Calculated properties

Compound & System & Theory & Remark & Reaction threshold energy from thermochemistry at 0 K [eV] \\
\hline
dissociative (e,2e) ionization of gas-phase RuH(CO) to CO⁺ and neutral RuH & - & CCSD(T)//ωB97X-D3(BJ) & not checked against measurements & 16.17 \\
the gas-phase dissociative electron attachment e⁻ + BH2F → BH2⁻ + F & - & ωB97M-V//ωB97X-D3(BJ) & not checked against measurements; a ground state's spin is unsure & 7.04 \\
the gas-phase dissociative ionization e⁻ + GaMe(NH3) → GaMe⁺ + NH3 + 2 e⁻ & - & PBE0-D3(BJ)//ωB97X-D3(BJ) & not checked against measurements & 8.05 \\
gas-phase dissociative electron attachment e⁻ + Ge(OH)(hfac) → Ge(OH) + hfac⁻ & hfac: hexafluoroacetylacetonato & ωB97M-V//ωB97X-D3(BJ) & not checked against measurements & 0.20 \\
the gas-phase dissociative electron attachment e⁻ + AsH2(OH) → AsH2⁻ + OH & - & ωB97M-V//ωB97X-D3(BJ) & not checked against measurements & 2.05 \\
gas-phase ion-pair formation e⁻ + APTES → Si(OEt)3⁻ + NH2CH2CH2CH2⁺ (rearranged) + e⁻ & parent molecule: (3-aminopropyl)triethoxysilane & ωB97M-V//ωB97X-D3(BJ) & not checked against measurements & 8.27 \\
gas-phase dissociative electron attachment e⁻ + AlMe(OEt) → Al(OEt) + CH3⁻ & - & PBE0-D3(BJ)//ωB97X-D3(BJ) & not checked against measurements & 1.54 \\
reaction CrCl$_{2}$(g) + e⁻ → CrCl(g) + Cl⁻(g) & - & r2SCAN-D4//ωB97X-D3(BJ) & not checked against measurements & 0.26 \\
gas-phase ion-pair formation e⁻ + NMe3 → CH2NMe2⁺ + H⁻ + e⁻ & parent molecule: trimethylamine & r2SCAN-D4//ωB97X-D3(BJ) & not checked against measurements & 8.69 \\
gas-phase dissociative electron attachment e⁻ + Hf(EtCp)(NMe2)3 → Hf(NMe2)3⁻ + EtCp & - & ωB97M-V//ωB97X-D3(BJ) & not checked against measurements & 4.34 \\
reaction IrBr(CO)$_{3}$(g) + e⁻ → IrBr(CO)$_{2}$⁻(g) + CO⁺(g) + e⁻ & - & ωB97M-V//ωB97X-D3(BJ) & not checked against measurements & 13.63 \\
gas-phase dissociative ionization e⁻ + GeMeCl3 → GeCl3⁺ + CH3 + 2 e⁻ & - & CCSD(T)//ωB97X-D3(BJ) & not checked against measurements & 11.87 \\
reaction SbOCl$_{3}$(g) + e⁻ → SbCl$_{3}$(g) + O⁻(g) & - & CCSD(T)//ωB97X-D3(BJ) & not checked against measurements & 1.07 \\
gas-phase dissociative electron attachment e⁻ + GaMe3(OH2) → GaMe2(OH2)⁻ (as loosely held pieces) + CH3 & - & B2GP-PLYP-D3(BJ)//ωB97X-D3(BJ) & not checked against measurements & 2.16 \\
dissociative ionization of gaseous IrOF$_{4}$ into IrF$_{4}$ + O⁺ + 2 e⁻ by electron impact & - & B2GP-PLYP-D3(BJ)//ωB97X-D3(BJ) & not checked against measurements & 16.63 \\
gas-phase dissociative electron attachment e⁻ + TeH(OEt) → TeH⁻ + OEt & - & r2SCAN-D4//ωB97X-D3(BJ) & not checked against measurements; a structure keeps a stray imaginary mode & -0.17 \\
gas-phase dissociative ionization e⁻ + TeCl(NHMe) → Te(NHMe)⁺ + Cl + 2 e⁻ & - & ωB97M-V//ωB97X-D3(BJ) & not checked against measurements; a ground state's spin is unsure; spin-contaminated & 10.54 \\
dissociative ionization of gas-phase NHF2 by electron impact to give NF2⁺ + H + 2e⁻ & - & CCSD(T)//ωB97X-D3(BJ) & not checked against measurements & 14.69 \\
dissociative ionization of gaseous POI$_{2}$ into POI + I⁺ + 2 e⁻ by electron impact & - & B2GP-PLYP-D3(BJ)//ωB97X-D3(BJ) & not checked against measurements & 10.89 \\
gas-phase dissociative electron attachment e⁻ + MoO2(NEtMe) → MoO(NEtMe) + O⁻ & - & ωB97M-V//ωB97X-D3(BJ) & not checked against measurements & 5.01 \\
the gas-phase dissociative electron attachment e⁻ + ZnMeF → ZnF⁻ + CH3 & - & CCSD(T)//ωB97X-D3(BJ) & not checked against measurements & 1.40 \\
the gas-phase dissociative ionization e⁻ + TiF3Cl → TiF3 + Cl⁺ + 2 e⁻ & - & ωB97M-V//ωB97X-D3(BJ) & not checked against measurements & 16.88 \\
gas-phase dissociative electron attachment e⁻ + MgHEt → MgEt⁻ + H & - & B2GP-PLYP-D3(BJ)//ωB97X-D3(BJ) & not checked against measurements & 2.04 \\
AlH⁺ + NH$_{3}$ + 2e⁻ channel in electron ionization of gas-phase AlH(NH$_{3}$) & - & r2SCAN-D4//ωB97X-D3(BJ) & not checked against measurements & 8.62 \\
gas-phase dissociative ionization e⁻ + PH2(NEtMe) → PH2 + NEtMe⁺ (rearranged) + 2 e⁻ & - & CCSD(T)//ωB97X-D3(BJ) & not checked against measurements & 8.00 \\
reaction GaF$_{2}$Br(g) + e⁻ → GaFBr(g) + F⁻(g) & - & B2GP-PLYP-D3(BJ)//ωB97X-D3(BJ) & not checked against measurements & 1.77 \\
gas-phase dissociative electron attachment e⁻ + SiF3(NEtMe) → SiF3⁻ + NEtMe & - & ωB97M-V//ωB97X-D3(BJ) & not checked against measurements & 2.02 \\
dissociative electron attachment to gas-phase SnCl(NH$_{2}$) forming NH$_{2}$⁻ and SnCl & - & CCSD(T)//ωB97X-D3(BJ) & not checked against measurements & 2.56 \\
RuO⁺ + OH + 2e⁻ channel in electron ionization of gas-phase RuO(OH) & - & PBE0-D3(BJ)//ωB97X-D3(BJ) & not checked against measurements; a ground state's spin is unsure & 12.35 \\
electron-impact ion-pair formation from gas-phase ClO$_{2}$F giving ClO$_{2}$⁺ and F⁻ & - & PBE0-D3(BJ)//ωB97X-D3(BJ) & not checked against measurements & 9.52 \\
reaction BFBr$_{2}$(g) + e⁻ → BBr$_{2}$(g) + F⁻(g) & - & CCSD(T)//ωB97X-D3(BJ) & not checked against measurements & 3.66 \\
gas-phase dissociative ionization e⁻ + MoMe6 → MoMe5⁺ (rearranged) + CH3 + 2 e⁻ & - & B2GP-PLYP-D3(BJ)//ωB97X-D3(BJ) & not checked against measurements & 7.68 \\